Computed values

Within GGA-PBEsol, barium aluminum oxide (Ba₂Al₂O₅) [P4/mmm] is found to have a volume of 13.3 A^3/atom.
Within GGA-PBEsol, ZnAg₂SiSSe₃ [Cm] (Cm order with 67% unlike pairs) is found to have a volume of 22.6 A^3/atom.